Crystal; Case; Functional; Remark; Result
amorphous In3GaZn2O8 capped with amorphous Al2O3; "In atom (bonded to 5 O at 2.06 to 2.31 Å and 1 F at 2.27 Å; bonded to the added F; 6.6 Å into the amorphous In3GaZn2O8 from the other interface) at an O vacancy with added 2 F (charge 0; 6.6 Å into the amorphous In3GaZn2O8 from the interface) in a stack"; r2SCAN ΔSCF on HSE06 geometries; "atoms' shifts narrowly missed their lab check; one small model of the interface; includes a wider rearrangement of the stack"; core-level In 3d binding-energy shift (relative to the mean line inside the amorphous In3GaZn2O8 without the defect) 0.05 eV
amorphous multicomponent oxide with In, Ga and Zn cations in a mole ratio of 2:1:3; "In atom (neighbours O at 2.04, 2.15, 2.22 and 2.24 Å; H at 1.78 Å; nearest metal Ga at 3.07 Å; 1.78 Å from the defect) at an O vacancy holding one H (charge -1; as H on metal; the missing O was bonded to 2 In and 1 Ga; nearest metals In at 1.9 Å, Ga at 1.9 Å, In at 2.4 Å, Zn at 2.6 Å and Zn at 3.3 Å)"; r2SCAN ΔSCF; "not checked against measurements; a learned potential made the glass; it may ionize in a larger cell; metals trap two of the electrons, and in HSE06 such forms are almost never as stable as charge +1; without the cell's charged background, about 0.2 eV higher per unit of positive charge"; core-level In 3d binding-energy shift (relative to its element's mean in the defect-free film) -0.37 eV
amorphous InZnO_x (In/Zn = 2/1); "In atom (neighbours O at 2.12, 2.20, 2.22, 2.26 and 2.44 Å; H at 1.81 Å; nearest metal Zn at 3.19 Å; 1.8 Å from the defect) at interstitial H (charge -1; as H on metal; nearest metals In at 1.8 Å, Zn at 2.2 Å, Zn at 2.5 Å, In at 2.7 Å and In at 3.0 Å)"; r2SCAN ΔSCF; "not checked against measurements; a learned potential made the glass; usually not the lowest form at this charge; includes a lasting rearrangement of the glass; without the cell's charged background, about 0.2 eV higher per unit of positive charge"; core-level In 3d binding-energy shift (relative to its element's mean in the defect-free film) -0.26 eV
amorphous multicomponent oxide with In, Ga and Zn cations in a mole ratio of 2:3:1; "In atom (with a share of the trapped electrons; neighbours O at 2.21, 2.26, 2.50 and 2.52 Å; nearest metal In at 2.91 Å; 2.82 Å from the defect) at interstitial H (charge -1; as a hydroxyl; nearest metals Ga at 2.3 Å, Ga at 2.3 Å, Ga at 2.7 Å, In at 2.8 Å and In at 2.9 Å)"; LAK ΔSCF on r2SCAN geometries; "not checked against measurements; a learned potential made the glass; metals trap two of the electrons, and in HSE06 such forms are almost never as stable as charge +1; without the cell's charged background, about 0.2 eV higher per unit of positive charge"; core-level In 3d binding-energy shift (relative to its element's mean in the defect-free film) -0.20 eV